Relaxed structures from a DFT study of Ga on As's site next to Ga on As's site in GaAs (F-43m)

They can include metastable forms, forms that only their symmetry keeps from distorting, and reference structures, such as a clean host or a free molecule. Many lattices were held, and may come from another functional. Learned potentials proposed many of the starting structures, and made any amorphous part.

A supercell with the defect (106 As and 110 Ga atoms, charge -1, net moment 1 μB), relaxed in HSE06:
216
Lattice="0 0 -17.0037 17.0042 0 0 0 -17.0043 0" pbc="T T T"
Ga 0.004 -11.32 -16.999
Ga 2.829 -8.453 -16.979
Ga 14.165 -8.497 -16.993
Ga 5.653 -5.664 -16.995
Ga 2.838 -2.812 -16.987
Ga 16.934 -5.479 -16.806
As 15.478 -1.372 -15.65
As 1.409 -15.578 -15.607
As 7.107 -15.563 -15.583
As 12.717 -15.562 -15.608
As 4.242 -12.752 -15.586
As 9.919 -12.74 -15.592
As 15.586 -12.744 -15.596
As 1.417 -9.905 -15.579
As 7.09 -9.933 -15.586
As 12.75 -9.92 -15.584
As 9.918 -7.09 -15.587
As 15.559 -7.089 -15.557
As 7.094 -4.255 -15.589
As 12.74 -4.251 -15.589
As 4.322 -1.402 -15.615
As 9.914 -1.414 -15.59
As 4.274 -7.09 -15.55
Ga 1.595 -4.141 -15.46
Ga 16.788 -2.887 -14.294
Ga 2.883 -16.98 -14.246
Ga 14.116 -16.972 -14.186
Ga 5.668 -14.168 -14.173
Ga 11.323 -14.158 -14.172
Ga 16.996 -14.17 -14.181
Ga 2.829 -11.33 -14.166
Ga 8.498 -11.344 -14.17
Ga 14.173 -11.334 -14.168
Ga 5.683 -8.515 -14.167
Ga 11.321 -8.517 -14.168
Ga 8.501 -5.676 -14.167
Ga 14.121 -5.7 -14.153
Ga 5.671 -2.858 -14.151
Ga 11.326 -2.836 -14.171
Ga 8.502 -0.001 -14.164
Ga 0.009 -8.485 -14.147
Ga 2.858 -5.649 -14.124
Ga 1.508 -1.638 -12.884
As 4.253 -15.601 -12.751
As 9.919 -15.585 -12.752
As 15.552 -15.573 -12.783
As 1.411 -12.76 -12.757
As 12.75 -12.751 -12.756
As 12.741 -1.416 -12.756
As 7.082 -12.757 -12.745
As 4.253 -9.923 -12.745
As 9.921 -9.942 -12.746
As 15.589 -9.92 -12.75
As 1.447 -7.107 -12.721
As 7.127 -7.128 -12.744
As 12.72 -7.111 -12.732
As 4.37 -4.34 -12.697
As 9.914 -4.257 -12.748
As 15.523 -4.277 -12.729
As 7.093 -1.423 -12.749
Ga 16.989 -0.112 -11.535
Ga 2.905 -2.891 -11.396
Ga 2.819 -14.194 -11.339
Ga 8.5 -14.175 -11.333
Ga 14.162 -14.167 -11.341
Ga 0.002 -11.341 -11.335
Ga 5.658 -11.345 -11.331
Ga 11.343 -11.344 -11.332
Ga 2.834 -8.52 -11.31
Ga 8.519 -8.531 -11.323
Ga 14.174 -8.507 -11.328
Ga 0.023 -5.669 -11.344
Ga 5.752 -5.715 -11.294
Ga 11.318 -5.678 -11.32
Ga 8.505 -2.839 -11.326
Ga 14.137 -2.84 -11.316
Ga 5.666 -0.024 -11.328
Ga 11.332 -0.001 -11.336
As 1.384 -15.672 -10.006
As 15.596 -1.428 -9.952
As 7.081 -15.591 -9.922
As 12.755 -15.59 -9.922
As 4.238 -12.768 -9.919
As 9.92 -12.756 -9.917
As 15.591 -12.766 -9.923
As 1.417 -9.938 -9.903
As 7.08 -9.933 -9.911
As 12.759 -9.928 -9.911
As 4.267 -7.101 -9.905
As 9.916 -7.101 -9.899
As 15.591 -7.08 -9.923
As 1.452 -4.268 -9.928
As 7.124 -4.26 -9.88
As 12.734 -4.263 -9.899
As 4.267 -1.457 -9.918
As 9.922 -1.418 -9.915
Ga 0.012 -14.214 -8.545
Ga 5.662 -14.177 -8.505
Ga 11.339 -14.174 -8.503
Ga 2.831 -11.349 -8.492
Ga 8.502 -11.343 -8.498
Ga 14.18 -11.343 -8.499
Ga 0.002 -8.501 -8.499
Ga 5.666 -8.513 -8.486
Ga 11.346 -8.509 -8.491
Ga 2.836 -5.684 -8.496
Ga 8.516 -5.678 -8.47
Ga 14.177 -5.672 -8.497
Ga 0.019 -2.847 -8.534
Ga 5.681 -2.842 -8.491
Ga 11.332 -2.835 -8.492
Ga 2.83 -0.024 -8.544
Ga 8.5 -0.002 -8.502
Ga 14.185 -0.008 -8.522
As 4.235 -15.597 -7.108
As 9.92 -15.586 -7.086
As 15.592 -15.593 -7.097
As 1.406 -12.768 -7.1
As 7.08 -12.756 -7.085
As 12.754 -12.754 -7.09
As 4.243 -9.926 -7.07
As 9.918 -9.922 -7.08
As 15.589 -9.919 -7.08
As 1.419 -7.092 -7.07
As 7.078 -7.09 -7.067
As 12.763 -7.089 -7.075
As 4.251 -4.258 -7.08
As 9.931 -4.256 -7.069
As 15.601 -4.247 -7.095
As 1.418 -1.424 -7.098
As 7.09 -1.418 -7.079
As 12.764 -1.416 -7.094
Ga 11.344 -17 -5.678
Ga 2.832 -14.167 -5.685
Ga 8.499 -14.17 -5.67
Ga 14.179 -14.168 -5.679
Ga 0.005 -11.328 -5.661
Ga 5.667 -11.338 -5.663
Ga 11.339 -11.335 -5.666
Ga 8.501 -8.504 -5.66
Ga 14.183 -8.499 -5.655
Ga 0.008 -5.66 -5.662
Ga 5.656 -5.67 -5.651
Ga 11.345 -5.67 -5.66
Ga 2.832 -2.836 -5.668
Ga 8.505 -2.834 -5.673
Ga 14.181 -2.833 -5.674
Ga 0.006 -0.005 -5.678
Ga 5.657 -0.001 -5.682
Ga 2.831 -8.501 -5.649
As 1.415 -15.572 -4.271
As 7.072 -15.583 -4.261
As 12.755 -15.578 -4.262
As 4.242 -12.749 -4.254
As 9.913 -12.748 -4.253
As 15.589 -12.745 -4.255
As 7.098 -4.251 -4.259
As 12.755 -4.246 -4.255
As 4.252 -1.409 -4.256
As 9.916 -1.408 -4.269
As 15.59 -1.414 -4.253
As 1.405 -9.89 -4.22
As 7.079 -9.915 -4.245
As 12.755 -9.911 -4.249
As 4.23 -7.076 -4.224
As 9.921 -7.085 -4.248
As 15.596 -7.073 -4.236
As 1.417 -4.244 -4.238
Ga 2.827 -16.986 -2.855
Ga 11.319 -2.832 -2.855
Ga 8.501 -16.993 -2.85
Ga 14.169 -16.998 -2.845
Ga -0.001 -14.166 -2.841
Ga 5.662 -14.162 -2.839
Ga 11.341 -14.16 -2.842
Ga 2.831 -11.321 -2.833
Ga 8.499 -11.33 -2.833
Ga 14.181 -11.322 -2.834
Ga 5.659 -8.496 -2.825
Ga 11.339 -8.498 -2.83
Ga 0.018 -8.433 -2.768
Ga 8.498 -5.671 -2.832
Ga 14.168 -5.656 -2.831
Ga 2.827 -5.644 -2.784
Ga 0.006 -2.817 -2.818
Ga 5.681 -2.833 -2.847
As 12.706 -1.393 -1.452
As 4.253 -15.583 -1.422
As 9.909 -15.568 -1.432
As 15.584 -15.581 -1.426
As 1.41 -12.739 -1.425
As 7.073 -12.741 -1.42
As 12.756 -12.741 -1.424
As 4.23 -9.897 -1.406
As 9.92 -9.917 -1.418
As 15.592 -9.901 -1.41
As 7.078 -7.08 -1.412
As 12.754 -7.081 -1.415
As 9.918 -4.25 -1.423
As 4.275 -4.216 -1.421
As 15.561 -4.225 -1.417
As 1.443 -1.392 -1.437
As 7.098 -1.412 -1.431
As 1.376 -6.964 -1.3
Ga 14.103 -2.819 -0.051
Ga 5.711 -16.968 -0.011
Ga 11.31 -16.991 -0.013
Ga 2.831 -14.158 -0.017
Ga 14.169 -14.163 -0.008
Ga 8.505 -14.146 -0.008
Ga 5.654 -11.324 0
Ga 11.339 -11.33 -0.002
Ga 8.496 -8.503 -0.001
Ga 11.329 -5.669 0
Ga 8.501 -2.836 -0.002
Ga 0.001 -0.011 -0.02
